Task: estimate the r²SCAN result for Y2AgCd in P4/mmm, no. 123 (+2.4% (001) biaxial strain) (remark: doubtful).
Answer: E(ε) − E(0) 9.334 meV atom⁻¹

Q: What does PET-OMat-S (machine-learned potential) give for CsCoS2 in Immm, no. 71 (-1.5% (100) biaxial strain) (remark: doubtful: it relaxed to a cell whose proportions differ from the given one's by over 8%)?
A: The E(ε) − E(0) is 1.724 meV atom⁻¹ and the average of the two in-plane principal stresses (tension taken as positive) is -0.629 GPa.

Q: What does PET-OMat-S (machine-learned potential) give for Sr2Au4AgSn3 in P-4m2, no. 115 (-1% (001) biaxial strain)?
A: The E(ε) − E(0) is 0.610 meV atom⁻¹ and the average of the two in-plane principal stresses (tension taken as positive) is -0.339 GPa.

Q: What does SevenNet-0 (machine-learned potential) give for Sr3HfTiO7 in I4mm, no. 107 (+2.25% (110) biaxial strain)?
A: The E(ε) − E(0) is 10.62 meV atom⁻¹ and the average of the two in-plane principal stresses (tension taken as positive) is 5.183 GPa.

Task: estimate the HSE06 result for TiIr in P4/mmm (-2.4% uniaxial strain along [001]) (remark: doubtful).
Answer: E(ε) − E(0) 6.627 meV atom⁻¹

Q: What does PET-OMat-S (machine-learned potential) give for HfZr3Ti4Ge4 in Amm2, no. 38 (-2.4% (010) biaxial strain)?
A: The E(ε) − E(0) is 19.83 meV atom⁻¹ and the average of the two in-plane principal stresses (tension taken as positive) is -7.610 GPa.

Q: What does r²SCAN give for Mo15Sn2Se19 in R-3c, no. 167 (-3% (0001) biaxial strain)?
A: The E(ε) − E(0) is 8.003 meV atom⁻¹ and the average of the two in-plane principal stresses (tension taken as positive) is -1.970 GPa.

Q: What does PBEsol give for UBi2O6 in P-3m1, no. 164 (+1.5% (0001) biaxial strain)?
A: The E(ε) − E(0) is 4.577 meV atom⁻¹ and the average of the two in-plane principal stresses (tension taken as positive) is 3.532 GPa.

Q: What does PBEsol give for In2SnS in I-42d, no. 122 (+1.5% (001) biaxial strain)?
A: The E(ε) − E(0) is 1.883 meV atom⁻¹ and the average of the two in-plane principal stresses (tension taken as positive) is 0.668 GPa.

Task: estimate the SevenNet-0 (machine-learned potential) result for Mn7Ni in Pmmm, no. 47 (+3% (001) biaxial strain).
Answer: E(ε) − E(0) 5.393 meV atom⁻¹ and average of the two in-plane principal stresses (tension taken as positive) 2.447 GPa

Q: What does PBEsol give for Pb4SSe2Te in C2/m, no. 12 ((001) in-plane biaxial strain of +1.5%, no out-of-plane cell relaxation)?
A: The E(ε) − E(0) is 5.020 meV atom⁻¹ and the average of the two in-plane principal stresses (tension taken as positive) is 1.829 GPa.

Task: estimate the MACE-MPA-0 (machine-learned potential) result for Co2Pd6Ni in Fmmm, no. 69 (-0.75% (001) biaxial strain).
Answer: E(ε) − E(0) 1.061 meV atom⁻¹ and average of the two in-plane principal stresses (tension taken as positive) -1.642 GPa

Task: estimate the PBEsol result for Li6PO5Br in F-43m (+1% biaxial strain in the (001) plane).
Answer: E(ε) − E(0) 0.529 meV atom⁻¹ and average of the two in-plane principal stresses (tension taken as positive) 1.097 GPa

Q: What does PET-OMat-S (machine-learned potential) give for Hf3TiTa4Si4 in Amm2 (-1% uniaxial strain along [010])?
A: The E(ε) − E(0) is 1.769 meV atom⁻¹ and the axial stress under uniaxial loading (tensile positive) is -3.270 GPa.

Task: estimate the MS-B86bl result for TaAs2 in C2/m (+2% biaxial strain in the (001) plane, other dimensions held).
Answer: E(ε) − E(0) 14.63 meV atom⁻¹ and average of the two in-plane principal stresses (tension taken as positive) 6.363 GPa

Q: What does CHGNet 0.3.0 (machine-learned potential) give for Cd2Ge3O8 in C2/m (-1.2% uniaxial strain along [100])?
A: The E(ε) − E(0) is 0.633 meV atom⁻¹ and the axial stress under uniaxial loading (tensile positive) is -1.324 GPa.

Task: estimate the MACE-MPA-0 (machine-learned potential) result for RuNi2Cu3 in Pm, no. 6 (+2% (010) biaxial strain).
Answer: E(ε) − E(0) 9.179 meV atom⁻¹ and average of the two in-plane principal stresses (tension taken as positive) 5.987 GPa

Task: estimate the r²SCAN result for AgC2N3 in Pnma, no. 62 ((001) in-plane biaxial strain of +3%, no out-of-plane cell relaxation).
Answer: E(ε) − E(0) 1.678 meV atom⁻¹ and average of the two in-plane principal stresses (tension taken as positive) 1.023 GPa

Q: What does PET-OMat-S (machine-learned potential) give for VMoNi8 in P4/m, no. 83 (uniaxially strained by +0.8% along [100])?
A: The E(ε) − E(0) is 0.365 meV atom⁻¹ and the axial stress under uniaxial loading (tensile positive) is 1.311 GPa.

Task: estimate the SevenNet-0+D3(BJ) (machine-learned potential) result for NaScS2 in R-3m, no. 166 (uniaxially strained by -1.5% along [11-20]).
Answer: E(ε) − E(0) 1.183 meV atom⁻¹ and axial stress under uniaxial loading (tensile positive) -1.315 GPa

Q: What does GFN1-xTB (tight binding) give for Ir7Sn in Fm-3m (+2.4% uniaxial strain along [110])?
A: The E(ε) − E(0) is 8.463 meV atom⁻¹ and the axial stress under uniaxial loading (tensile positive) is 6.905 GPa.

Task: estimate the r²SCAN result for coloradoite (HgTe) (-1% (110) biaxial strain).
Answer: E(ε) − E(0) 1.397 meV atom⁻¹ and average of the two in-plane principal stresses (tension taken as positive) -0.641 GPa

Q: What does PBEsol give for Pd7In in I4/mmm, no. 139 (uniaxially strained by -1.5% along [001]) (remark: doubtful)?
A: The E(ε) − E(0) is 0.932 meV atom⁻¹.

Task: estimate the PBEsol result for Pb4Sn3Te7 in R3m, no. 160 (-1.2% (0001) biaxial strain).
Answer: E(ε) − E(0) 1.956 meV atom⁻¹ and average of the two in-plane principal stresses (tension taken as positive) -0.806 GPa